Na2Zn2O3 (P21/c), neutral O vacancy (3-fold site), 28-atom cell, from the pure elements; MACE-MPA-0 (machine-learned potential); defect formation energy 4.0 eV
InGaAlN₃ (No. 156), Al-site Cd, 1 of 4 replaced; PBE (remark: doubtful: the moment doesn't fit the electron count, so bands are partly filled on this k-mesh); net spin magnetisation per cell 0.614 Bohr magnetons; largest single-site spin moment (m_max) 0.087 Bohr magnetons
ZrTe₂ (No. 164), 2D form, 1-layer-thick film; WC; work function Φ 4.9 eV
Hg2Zn3SeTe4 (Imm2), (010) surface, 6.5 Å film; LDA; IP 5.0 eV